Simulation summary

We ran PBEsol on ordered Mg0.4Cd0.6S0.8Se0.2 (space group Imm2, orthorhombic) (+1.5% (001) biaxial strain, out-of-plane dimension fixed) (remark: without LO-TO splitting) and found that its highest-frequency Γ mode without LO–TO splitting is 350 cm^-1.
When RbLa2TlSe4 (space group P-6m2) (on the lattice of RbY2TlSe4) is calculated with r2SCAN (remark: without LO-TO splitting), the highest-frequency Γ mode without LO–TO splitting is 216 cm^-1.
When Rh3Ti (space group Pm-3m, cubic) (uniaxial strain ∥ [111]: -3%) is calculated with PBEsol (remark: without LO-TO splitting), the highest-frequency Γ mode without LO–TO splitting is 252 cm^-1.
We ran r2SCAN on ordered Hf0.5Zr0.5Li (space group P4mm, tetragonal) (remark: without LO-TO splitting) and found that its highest-frequency Γ mode without LO–TO splitting is 341 cm^-1.